Calculated properties

Q: What does MACE-MPA-0 (machine-learned potential) give for TiCo6Si6 [P6/mmm, #191]?
A: The heat of formation is -0.54 eV atom⁻¹.

Q: What does DFT (r2SCAN) give for Sn replacing Ge (SnGe) in HfRh6Ge3P [P-6m2, #187] (1 in every 9 substituted)?
A: The energy of substitution is 0.80 eV.